1. gas-phase dissociation AlH(nBu)⁻ → AlH + nBu⁻: ωB97M-V//ωB97X-D3(BJ) (remark: not checked against measurements) ΔE of dissociation at 0 K 2.70 eV
2. a regular Si-O bond near the interface of Al2O3 on Si(001), 0.0 Å into the Si from interface 1, the upper (001) face of Si against Al2O3, total charge 0, reaction: Si-O + H2 → Si-H + H-O: HISS (remark: one path at one site in one model; not checked against measurements) E_TS − E_IS 2.53 eV, reverse activation energy 0.72 eV, E_FS − E_IS 1.81 eV
3. SiCl2CH3* ⟶ SiClCH3* + Cl* at the Si-terminated (011) facet of IrSi (lattice constants b < a < c): rev-vdW-DF2 (remark: not checked against measurements) energy change of the surface reaction, each species adsorbed on its own -0.57 eV
4. bare TiN(100) surface, Si atom (in Cl3Si; bonded to 3 Cl, and to Ti of the surface) of reacted SiCl4 (split into Cl3Si (on Ti) and Cl (on Ti)), coverage 0.86 per nm²: PBEsol ΔSCF on r²SCAN+rVV10 geometries (remark: not checked against measurements; other products may be lower) ΔBE(Si 2p3/2) vs. Si bonded to 4 Cl in gas-phase SiCl4, after adding the work function Φ of the adsorbate-free surface -5.24 eV